Calculated properties

HSE06-D3(BJ)//r2SCAN+rVV10 with a CCSD(T) cluster correction gives the reaction N-SiH2(NH2)* + NH3 → N-SiH(NH2)2* + H2 (co-reactant's ligand exchange; following N-H* + SiH2(NEt2)2 → N-SiH2(NEt2)* + HNEt2 and then N-SiH2(NEt2)* + NH3 → N-SiH2(NH2)* + HNEt2; the grafted Si is bonded to one NH of the surface) on β-Si3N4(0001) with 6.0 NH2 and 6.0 NH per nm² (1.50 nm² cell) (remark: not checked against measurements) a reactant E_ad (negative for exothermic adsorption) of -0.39 eV, a net energy change from isolated reactants to isolated products of -0.50 eV, a relative energy of the adsorbed product state before desorption (separated reactants = 0) of -0.56 eV and an energy required to desorb the gaseous product of 0.07 eV.